Computed values

We ran r2SCAN+rVV10 on vacancy-compensated Eu-doped Pca2₁ ZrO2, Eu on 6.25% of cation sites and vacancies on 1.56% of O sites (cell and ions relaxed to zero stress, single Zr30Eu2O63 SQS cell) and found that its effective coordination number of Eu is 6.9, its mean Eu bond length is 2.335 Å, its effective coordination number of Zr is 6.6, its mean Zr bond length is 2.143 Å, its effective coordination number of O is 3.4 and its mean O bond length is 2.149 Å.